1. gaseous HNC, name: hydrogen isocyanide: binary-encounter-Bethe (BEB) theory on Hartree-Fock orbitals with an ωB97M-V threshold (remark: not checked against measurements) electron-impact TICS at 200 eV 2.94 Å², electron-impact TICS at 500 eV 1.76 Å², electron-impact TICS at 1000 eV 1.08 Å²
2. gaseous CH3CHF2, name: 1,1-difluoroethane: binary-encounter-Bethe (BEB) theory on Hartree-Fock orbitals with an ωB97M-V threshold (remark: not checked against measurements) electron-impact TICS at 200 eV 5.69 Å², electron-impact TICS at 500 eV 3.63 Å², electron-impact TICS at 1000 eV 2.28 Å²